crystal; space group; functional; incompressibility [GPa]
RbTlPdF3Br; No. 6; SevenNet-l3i5 (machine-learned potential); 13